Calculated properties

With MACE-MPA-0 (machine-learned potential), we obtain for the (001) surface of lutetium niobium oxide (LuNbO4) [P21] (5.3 Å film) a surface energy of 2.06 J/m2.
With PBEsol, we obtain for the (100) surface of tantalum tungsten nitride (TaWN2) [Imm2] (7.3 Å film) (remark: doubtful: it includes the strain energy of another functional's geometry) a surface energy of 2.83 J/m2.
Calculations on the (010) surface of MoGeSi [P21/m] (6.8 Å film) with PBEsol (remark: doubtful: it includes the strain energy of another functional's geometry) yield a surface energy of 2.23 J/m2.
Calculations on the (001) surface of rock-salt PbTe [Fm-3m] (16.1 Å film) with PBEsol yield a surface energy of 0.24 J/m2.
With CHGNet 0.3.0 (machine-learned potential), we obtain for the Mn2Ba2OSe2F2(100) surface [I4/mmm] (6.4 Å film) a surface energy of 0.46 J/m2.
Calculations on the (11-20) surface of In5NP2As2 [R3m] (4.2 Å film) with PBE yield a surface energy of 0.31 J/m2.
Calculations on the ordered Cd0.5Hg0.5S(110) surface [Pmn21] (14.6 Å film) with SevenNet-0 (machine-learned potential) yield a surface energy of 0.22 J/m2.
With LDA, we obtain for the (110) surface of Heusler MnNi2Sb [Fm-3m] (8.4 Å film) (remark: doubtful: it includes the strain energy of another functional's geometry) a surface energy of 1.30 J/m2.
With PBE, we obtain for the (110) surface of RuNiAl3 intermetallic [I4mm] (4.3 Å film) (remark: doubtful: it includes the strain energy of another functional's geometry) a surface energy of 1.64 J/m2.
With PET-OMAD-S (machine-learned potential), we obtain for the (110) surface of Heusler TiAlRu2 [Fm-3m] (6.4 Å film) a surface energy of 2.63 J/m2.
Calculations on the (11-20) surface of zirconium tungsten carbide (ZrWC2) [P-6m2] (7.7 Å film) with MACE-MPA-0 (machine-learned potential) yield a surface energy of 2.89 J/m2.
With MACE-MPA-0 (machine-learned potential), we obtain for the (11-20) surface of vanadium molybdenum nitride (VMoN2) [P63/mmc] (5.6 Å film) a surface energy of 1.79 J/m2.
With SevenNet-l3i5 (machine-learned potential), we obtain for the (110) surface of RuNiAl2 intermetallic [P4/mmm] (12.6 Å film) a surface energy of 1.77 J/m2.
With PBE, we obtain for the beta-FeB(001) surface (5.9 Å film) (remark: doubtful: it includes the strain energy of another functional's geometry) a surface energy of 2.73 J/m2.
Calculations on the beta-MoB2(11-20) surface [R-3m] (9.0 Å film) with MACE-MPA-0 (machine-learned potential) yield a surface energy of 3.12 J/m2.
Calculations on the (100) surface of titanium platinum nickel silicide (Ti2PtNiSi2) [Pmn21] (7.4 Å film) with LDA (remark: doubtful: it includes the strain energy of another functional's geometry) yield a surface energy of 2.75 J/m2.
With WC, we obtain for the fluorite-type CoSi2(111) surface [Fm-3m] (18.4 Å film) (remark: doubtful: it includes the strain energy of another functional's geometry) a surface energy of 1.68 J/m2.
With WC, we obtain for the zinc-blende InN(110) surface (8.9 Å film) (remark: doubtful: it includes the strain energy of another functional's geometry) a surface energy of 1.40 J/m2.
Calculations on the (100) surface of stishovite (SiO2) (14.8 Å film) with BKS (force field) yield a surface energy of 3.05 J/m2. In the lab, SiO2 (amorphous) shows a mean surface energy of 0.26 J/m² (296 K, total surface energy, anhydrous, heat of solution).
Calculations on the WC-type NbN(11-20) surface (8.8 Å film) with PET-MAD-S 1.6 (machine-learned potential) yield a surface energy of 3.30 J/m2.
With PET-OMat-S (machine-learned potential), we obtain for the Ga2AsBi(11-20) surface [R3m] (6.4 Å film) a surface energy of 0.35 J/m2.
With WC, we obtain for the (110) surface of lutetium nitride (LuN) [Fm-3m] (10.1 Å film) (remark: doubtful: it includes the strain energy of another functional's geometry) a surface energy of 2.60 J/m2.
Calculations on the ordered Ga0.5Al0.5As0.5Sb0.5(11-20) surface [R3m] (12.6 Å film) with PBEsol yield a surface energy of 0.57 J/m2.
Calculations on the Al2GaSbAs2(100) surface [I-4m2] (6.3 Å film) with RPBE (remark: doubtful: it includes the strain energy of another functional's geometry) yield a surface energy of 0.55 J/m2.
Calculations on the (001) surface of valentinite (Sb2O3) (5.4 Å film) with PBEsol yield a surface energy of 0.67 J/m2.
With MACE-MPA-0 (machine-learned potential), we obtain for the ReTaS2Te2(110) surface [Imm2] (10.2 Å film) a surface energy of 0.38 J/m2.
With r²SCAN+rVV10, we obtain for the (010) surface of indium gallium aluminum phosphide (InGaAlP3) [Imm2] (7.9 Å film) (remark: doubtful: it includes the strain energy of another functional's geometry) a surface energy of 0.99 J/m2.
Calculations on the (101) surface of Ir2Cu intermetallic [I4/mcm] (3.5 Å film) with PBEsol yield a surface energy of 1.68 J/m2.
With PBE, we obtain for the (001) surface of Ni3Sn2Sb2 [C2/m] (15.5 Å film) a surface energy of 0.64 J/m2.
Calculations on the Hf3CN2(10-10) surface [P6322] (14.2 Å film) with PBEsol yield a surface energy of 3.36 J/m2.
Calculations on the (0001) surface of WMo3 [R-3m] (5.5 Å film) with PBE yield a surface energy of 3.19 J/m2.
With PET-OMAD-S (machine-learned potential), we obtain for the (11-20) surface of GeSiCSn [P3m1] (7.5 Å film) a surface energy of 1.00 J/m2.